DFT results

Q: What does r²SCAN give for TiP-type HfP in P6_3/mmc?
A: The formation energy is -1.44 eV/atom.

Task: estimate the r2SCAN+U result for a configurationally random alloy of Mg0.917Ni0.083Ta2O6 in P4_2/mnm.
Answer: formation energy -3.20 eV/atom

Task: estimate the r²SCAN result for a configurationally random alloy of YLaO3 in Ia-3.
Answer: formation energy -3.75 eV/atom

Task: estimate the r²SCAN result for α-CaAlF5 in C2/c.
Answer: formation energy -4.03 eV/atom

Task: estimate the r²SCAN result for a random alloy of SrGa0.4Al3.6O7 in C2/c.
Answer: formation energy -3.21 eV/atom

Q: What does r2SCAN+rVV10 give for Ga2Te5 in I4/m?
A: The formation energy is -0.29 eV/atom.

Task: estimate the r2SCAN+rVV10 result for Ba3Pd in Cmcm.
Answer: formation energy -0.29 eV/atom

Q: What does r²SCAN give for Sc4RuCu2Ga in R-3m?
A: The formation energy is -0.49 eV/atom.